Compound, System, Theory, Remark, l = 0 component of the spin population in the atom's PAW augmentation sphere [electrons], p component of the local spin magnetization in the PAW sphere [electrons], Local d spin magnetization in the PAW sphere [electrons]
a-InGaZnO4 model prepared by cooling at 270 K/ps, "In atom (neighbours O at 2.12, 2.14, 2.16, 2.19, 2.27 and 2.34 Å; nearest metal Zn at 2.89 Å; 4.63 Å from the defect) at an O vacancy holding one H (charge 0; as H on metal; the missing O was bonded to 1 In, 1 Ga and 1 Zn; nearest metals Zn at 1.7 Å, In at 2.1 Å, Ga at 2.5 Å, Zn at 3.2 Å and Zn at 3.5 Å)", LAK on r²SCAN geometries, a learned potential made the glass; this form is never the stable one in HSE06, 0.002, 0.000, 0.000